Within DFT-LDA, TiZr<sub>2</sub>N<sub>3</sub> in P2/m (remark: doubtful: it includes the strain energy of another functional's geometry) is found to have an energy difference ΔE with respect to the P21/m ordered configuration of 11.99 meV atom⁻¹.

Within DFT-LDA, ordered HfSe<sub>1.5</sub>Te<sub>0.5</sub> in Cm (Cm order) (remark: doubtful: it includes the strain energy of another functional's geometry) is found to have an energy difference ΔE with respect to the P21/m ordered configuration of -1.698 meV atom⁻¹.